Q: What does DFT-PBEsol give for the (001) surface plane of barite-type SrSO4 (d_slab = 3.4 Å)?
A: The surface formation energy is 0.43 J/m2.